Within RPBE//rev-vdW-DF2, Hf(HBr)N on the Hf/N-terminated (100) surface of HfN (remark: the same calculation in rev-vdW-DF2 missed its lab check) is found to have a formation energy (against Hf(s), HBr(g), NH3(g) and H2(g)) of 0.59 eV. Within HISS, W_Hf near the a-HfO2/a-SiO2 interface (0.3 Å into the amorphous HfO2 from interface 2, at a site bonded to 7 O, Fermi level at the VBM of amorphous HfO2, against bcc W and hcp Hf) (remark: one site in one model; a hybrid's energy for a metal is a doubtful reference; not checked against measurements) is found to have a formation energy (charge 0) of 6.23 eV and a formation energy (charge -1) of 10.89 eV. Within RPBE//rev-vdW-DF2, Ti(cyclo[CCHCHCHCHCH])(C6H6) adsorbed on Si/Ti-terminated Ti5Si3(0001) (remark: the same calculation in rev-vdW-DF2 missed its lab check; the program warned about an electronic state) is found to have a formation energy (against Ti(s), CH4(g) and H2(g)) of 13.27 eV. CCCHCHCC adsorbed on Rh(100) was studied in optB88-vdW//rev-vdW-DF2 (remark: the same calculation in rev-vdW-DF2 missed its lab check), where its formation energy (against CH4(g) and H2(g)) equals 6.21 eV. Within RPBE//rev-vdW-DF2, atomic O adsorbed on Ir(211) precovered with 7.3 CO per nm² (1.09 nm² cell) (remark: the same calculation in rev-vdW-DF2 missed its lab check on clean surfaces; the layer rearranges into a higher form than its reference, and a lower one may exist; the layer has a lower arrangement that the search missed) is found to have a formation energy (against H2O(g) and H2(g)) of 0.67 eV and a change in adsorption energy from the clean surface (positive if weaker) of 0.60 eV. interstitial Ga near the interface of amorphous SiO2 on amorphous InGaZnO4 (model 2) (0.5 Å into the amorphous InGaZnO4 from interface 2, bonded to 5 O at charge +3, bonded to 1 In + 3 O at charge +1, Fermi level at the VBM of amorphous InGaZnO4, against α-Ga) was studied in HISS (remark: one site in one model; includes a wider rearrangement of the stack; not converged with the cell's size; a hybrid's energy for a metal is a doubtful reference; not checked against measurements), where its formation energy (charge +1) equals -3.20 eV. adsorbed CH2 on Al-terminated NiAl(100) was studied in RPBE//rev-vdW-DF2 (remark: the same calculation in rev-vdW-DF2 missed its lab check), where its formation energy (against CH4(g) and H2(g)) equals 0.40 eV. Within rev-vdW-DF2, Al(CH3CH(CH2)CH3)3I adsorbed on Al/Cu-terminated θ-CuAl2(101) (remark: this method missed its lab check) is found to have a formation energy (against Al(s), CH4(g), HI(g) and H2(g)) of 5.20 eV. CHCHCHCHCHC on the Al/Ru-terminated (110) surface of RuAl was studied in optB88-vdW//rev-vdW-DF2 (remark: the same calculation in rev-vdW-DF2 missed its lab check), where its formation energy (against CH4(g) and H2(g)) equals 5.69 eV. an O vacancy near the interface of SiO2 on relaxed Si0.75Ge0.25(001) (3.1 Å into the amorphous SiO2 from interface 1, at a site bonded to 2 Si, Fermi level at the VBM of Si0.75Ge0.25, against O2 molecules) was studied in r2SCAN meta-GGA (remark: one site in one model; not checked against measurements), where its formation energy (charge +1) equals 8.34 eV and its formation energy (charge 0) equals 5.73 eV. Within r2SCAN meta-GGA, a Ge vacancy defect near the (001) Ge/Al2O3 interface (3.3 Å into the Ge from interface 1, the upper (001) face of Ge against Al2O3, at a site bonded to 4 Ge, Fermi level at the VBM of Ge, against Ge) (remark: one site in one model; the defect moves or rebonds away from this site; its rebonding leaves an atom further out short of a bond; a charge may be bound only by the small cell; not checked against measurements) is found to have a formation energy (charge -1) of 1.90 eV. Within r2SCAN+rVV10//rev-vdW-DF2, atomic Ti adsorbed on Al-terminated γ-TiAl(110) precovered with 17.5 Al per nm² (1.37 nm² cell) (remark: the same calculation in rev-vdW-DF2 missed its lab check on clean surfaces; the slab's lower magnetic state isn't used) is found to have a formation energy (against Ti(s)) of 0.82 eV. Within rev-vdW-DF2, CHOH adsorbed on Mo(321) precovered with 3.0 (CH3)3CN per nm² (1.67 nm² cell) (remark: this method missed its lab check on clean surfaces; the layer rearranges into a lower form than its reference; the search may have missed a lower arrangement of the layer) is found to have a formation energy (against CH4(g), H2O(g) and H2(g)) of 1.16 eV. adsorbed CHC on Al-terminated Ni2Al3(10-11) was studied in rev-vdW-DF2 (remark: this method missed its lab check), where its formation energy (against CH4(g) and H2(g)) equals 2.69 eV. Within optB88-vdW//rev-vdW-DF2, Mo(NH3)Cp2 adsorbed on Mo/N-terminated β-Mo2N(001) (remark: the same calculation in rev-vdW-DF2 missed its lab check; an adsorbate's ring lies on the surface, and has nearly left its metal) is found to have a formation energy (against Mo(s), CH4(g), NH3(g) and H2(g)) of 8.46 eV. Within HISS, oxygen interstitial near the interface between monoclinic ZrO2(001) and amorphous SiO2 (2.4 Å into the monoclinic ZrO2 from interface 1, bonded to 1 O at charge +2, bonded to 1 Si + 1 Zr at charge -2, Fermi level at the VBM of monoclinic ZrO2, against O2 molecules) (remark: one site in one model; the defect moves or rebonds away from this site; not checked against measurements) is found to have a formation energy (charge +1) of -0.78 eV, a formation energy (charge 0) of 0.89 eV, a formation energy (charge -1) of 3.94 eV and a formation energy (charge -2) of 6.42 eV. Within HISS, N_O near the a-Al2O3/a-InGa3Zn2O8 interface (2.5 Å into the amorphous InGa3Zn2O8 from interface 1, at a site bonded to 2 Ga + 2 Zn, Fermi level at the VBM of amorphous InGa3Zn2O8, against N2 molecules and O2 molecules) (remark: one site in one model; includes a wider rearrangement of the stack; not checked against measurements) is found to have a formation energy (charge +1) of 2.32 eV. SiH2I* on Ni/Si-terminated NiSi(111) bearing 0.6 pre-adsorbed 1,4-diisopropyl-1,4-diazabutadiene (iPr-dad) molecules per nm² (1.54 nm² cell, iPr-dad: 1,4-diisopropyl-1,4-diazabutadiene) was studied in rev-vdW-DF2 (remark: this method missed its lab check on clean surfaces), where its formation energy (against SiH4(g), HI(g) and H2(g)) equals -1.91 eV. Within r2SCAN meta-GGA, interstitial oxygen in amorphous gallium zinc oxide (Ga:Zn = 1:2) (at a site where it rests at charge 0 as a peroxide ion, with O bonded to Zn at 1.97 Å, Ga at 2.21 Å, Zn at 2.24 Å, and O bonded to Zn at 1.93 Å, Zn at 2.00 Å, Fermi level at the conduction band minimum, against ½O2) (remark: a learned potential made the glass; not checked against measurements, and a related check on crystals missed; one site in one model; includes a lasting rearrangement of the glass) is found to have a formation energy (charge -2) of -1.81 eV. Within r2SCAN meta-GGA, an O vacancy near the o-Hf0.5Zr0.5O2(100)/a-Al2O3 interface (2.3 Å into the amorphous Al2O3 from interface 1, at a site bonded to 3 Al, Fermi level at the VBM of orthorhombic Hf0.5Zr0.5O2, against O2 molecules) (remark: one site in one model; not checked against measurements) is found to have a formation energy (charge +1) of 3.92 eV and a formation energy (charge 0) of 6.82 eV. SiH2Cl adsorbed on Si-terminated tetragonal MoSi2(112) precovered with 2.4 (CH3)3CN per nm² (1.65 nm² cell) was studied in rev-vdW-DF2 (remark: this method missed its lab check on clean surfaces), where its formation energy (against SiH4(g), HCl(g) and H2(g)) equals -1.34 eV. Within r2SCAN+rVV10//rev-vdW-DF2, SiBr/ScSi(010) (Sc/Si-terminated, axis convention c < a < b) (remark: the same calculation in rev-vdW-DF2 missed its lab check; an adsorbate has partly split; some starts fell apart, so it may be short-lived) is found to have a formation energy (against SiH4(g), HBr(g) and H2(g)) of -2.22 eV. OH adsorbed on the O-precovered (8.9 nm⁻²), Al/Rh-terminated RhAl(110) surface (1.01 nm² cell) was studied in r2SCAN+rVV10//rev-vdW-DF2 (remark: the same calculation in rev-vdW-DF2 missed its lab check on clean surfaces; the surface itself rearranges; may include a further rebuilding of the surface), where its formation energy (against H2O(g) and H2(g)) equals -1.28 eV and its change in adsorption energy from the clean surface (positive if weaker) equals -0.52 eV. Al(hfac)I adsorbed on Al/Cu-terminated η2-CuAl(001) (axes b < c < a) (hfac: hexafluoroacetylacetonate) was studied in optB88-vdW//rev-vdW-DF2 (remark: the same calculation in rev-vdW-DF2 missed its lab check), where its formation energy (against Al(s), HI(g), H2O(g), CH4(g), HF(g) and H2(g)) equals 3.49 eV.